Calculated properties

potassium hexafluoroantimonate (R-3, #148) was studied in BLYP+U (remark: doubtful), where its directional harmonic mean hole mass ⟨1/m_h*⟩⁻¹ equals 4.653 mₑ.
Ta6 W1 (I4/mmm, #139) was studied in PET-OMat-S (machine-learned potential), where its C44 equals 41.18 GPa, its VRH Poisson's ratio equals 0.403, its polycrystalline P-wave velocity equals 3.851 km/s, its transverse acoustic velocity v_T in polycrystalline form equals 1.551 km/s and its Debye temperature Θ_D from the average sound velocity equals 199.8 K.
HgZn4S3Se2 (Imm2) was studied in r²SCAN, where its a-axis length equals 3.950 Å, its unit-cell edge length b equals 3.950 Å, its c-axis lattice parameter equals 28.22 Å, its mass per unit volume equals 5.402 g/cm³ and its mean nearest-neighbor separation equals 2.399 Å.
Within MACE-MPA-0 (machine-learned potential), Co1 Fe5 Pt1 (R3m, #160) is found to have an average volume per atom of 13 Å³/atom.
Fe3 Ni1 Pt2 (P3m1, #156) was studied in PBEsol, where its D(E) averaged from about 0.2 eV below to about 0.2 eV above E_F equals 0.974 states/eV per atom, its spin polarisation near the Fermi level equals -61.03 % and its max. atomic spin moment m_s equals 2.843 μB.
Within r²SCAN, Fe2 Mn3 Ni1 Pt2 (Amm2, #38) is found to have a net magnetization of 2.1 μ_B/atom.
Al1 As1 In3 P3 (P3m1, #156) (-2.25% biaxial strain in (0001), no Poisson relaxation) was studied in r2SCAN+D4, where its directional harmonic mean hole mass ⟨1/m_h*⟩⁻¹ equals 0.241 mₑ, its ΔE vs. the undeformed cell equals 14.45 meV atom⁻¹ and its direction-averaged in-plane stress σ_ip (positive for tension) equals -4.288 GPa.
YMnOTe2 (C2/m) was studied in PET-OMat-S (machine-learned potential) (remark: without LO-TO splitting), where its ω_max(Γ) equals 428 cm^-1.
Nb1 Se4 Zr1 (P2/m, #10) (under uniaxial strain of -3% in the [001] direction) was studied in HSE06, where its D(E) averaged from about 0.2 eV below to about 0.2 eV above E_F equals 0.295 states/eV per atom.
Within PBEsol+D3(BJ), rhombohedral lanthanum aluminate is found to have a CBM effective mass of 0.77 mₑ.
Mo1 S6 Sn1 Zr1 (P3m1, #156) was studied in optPBE-vdW (remark: doubtful: it includes the strain energy of another functional's geometry), where its formation energy equals -0.9 eV per atom.
Within rev-vdW-DF2, Ce2 Cl2 Ge1 (P-3m1, #164) (at a pressure of 8 GPa) is found to have a computed E_gap of 0.0 eV.